Calculated properties

Formula  Case  Functional  Remark  log10(equilibrium coverage) of the molecularly adsorbed species at 250 °C, as a fraction of sites and with reactions neglected
bare TiN(100) slab  Mo(CO)6 adsorbed on a full inhibitor layer of pivalic acid (bound by tBuCOOH → C5H9O2* + ½ H2; 3.9 per nm²), less one molecule per cell,, 1.78 nm² cell, gas at 10 Pa  transition-state theory on r2SCAN+rVV10  not checked against measurements; its electronic state is in doubt; with estimated vibrations  -9.3
a-HfO2 (6.7 OH/nm²)  (cyclopentadienyl)trimethoxohafnium adsorbed on a full inhibitor layer of butanethiol (bound by BuSH + OH* → C4H9S* + H2O; 3.3 per nm²), less one molecule per cell,, 1.19 nm² cell, gas at 10 Pa  transition-state theory on r2SCAN+rVV10  not checked against measurements; one patch of a glass that a learned potential made; with estimated vibrations  -2.9
a-SiO2 (4.1 OH/nm²)  Mo(CO)6 adsorbed on a full inhibitor layer of (dimethylamino)dimethyl(octyl)silane (bound by SiMe2(nOct)(NMe2) + H* → SiC10H23* + C2H7N; 2.8 per nm²), less one molecule per cell,, 1.45 nm² cell, gas at 10 Pa  transition-state theory on HSE06-D3(BJ)//r2SCAN+rVV10  not checked against measurements; a better pose may have been missed; one patch of a glass that a learned potential made; the reference layer relaxed to a lower form; the slab has a lower form; with estimated vibrations  -8.0
bare Cu(111)  H2O adsorbed on a full inhibitor layer of 1,2,4-triazole (bound by triazole → C2H2N3* + ½ H2; 5.4 per nm²), 1.48 nm² cell, gas at 10 Pa  transition-state theory on optB88-vdW//r2SCAN+rVV10  r2SCAN+rVV10 missed its lab check on layers' densities and losses; includes a rearrangement of the surface  -10.9